DFT results

- Sc3ZnAl3Si2 (P-62m): DFT-LDA volume 16.4 Å^3/atom
- B4P3N (No. 44): hybrid DFT (HSE06) calculated Eg (direct) 1.196 eV
- Ni2CuIn3 intermetallic (No. 164): DFT (PBEsol) calculated band gap 0.00 eV
- CoB (cobalt monoboride) (No. 63): TM DOS near EF (about ±0.2 eV) 0.351 states/eV per atom, mean Fermi speed 3.142 10⁵ m/s